* FeAl (iron monoaluminide) [No. 221]: LDA (remark: without LO-TO splitting) highest Γ-point phonon frequency 368 cm⁻¹
* Sc2H2IBr3 [No. 156]: r²SCAN+D3(BJ) CBM effective mass 1.75 m_0
* RbBrCl2 [R-3m]: vdW-DF2 hole eff. mass (directional harmonic avg.) 2.033 m_0, modulus of rigidity (Hill average) 6.15 GPa, Young's modulus (Voigt–Reuss–Hill average) 16.33 GPa, C11 23.84 GPa, C12 13.18 GPa
* Ba2BiTaO6 [R-3]: r²SCAN+D3(BJ)-ATM (remark: without LO-TO splitting) highest Γ-point phonon frequency 781 cm⁻¹
* Na4Mg2Zn2Sb3As [No. 42]: r²SCAN+D3(BJ) (remark: doubtful: it includes the strain energy of another functional's geometry) ΔH_f -0.44 eV/atom
* Ru4GeSi3 [No. 146]: r2SCAN (remark: doubtful: the gap is so narrow that the bands may be inverted) CBM effective mass 1.15 m_0
* Hf2Nb2VN5 [No. 156]: PBEsol mean density of states in a window of roughly ±0.2 eV centred on E_F 0.354 states/eV per atom, modulus of rigidity (Hill average) 192.7 GPa, Young's modulus (Voigt–Reuss–Hill average) 475.5 GPa, C11 540.6 GPa, C12 180.5 GPa, C13 121.1 GPa
* Cr3Al [No. 225], on the lattice of Co3Al: SevenNet-l3i5 (machine-learned potential) frequency of the lowest Γ-point optical mode (negative values denote imaginary frequencies) -65.27 cm⁻¹
* La2Zr2O5Te2 [No. 139], at 9 GPa: r2SCAN cell volume per atom 18.9 Å3/atom
* Al3B2N4Sb [No. 160]: HSE06 mean density of states in a window of roughly ±0.2 eV centred on E_F 0.063 states/eV per atom
* RbMgCl3 (rubidium magnesium chloride) [No. 221], +0.5% biaxial strain in the (110) plane: PBEsol+D3 (remark: without LO-TO splitting) highest Γ-point phonon frequency 290 cm⁻¹
* RbHgScF6 [P312], +2.4% uniaxial strain along [11-20]: PET-OMat-S+D3(BJ) (machine-learned potential) energy difference ΔE with respect to the unstrained lattice 0.858 meV per atom, uniaxial normal stress (compression negative) 0.637 GPa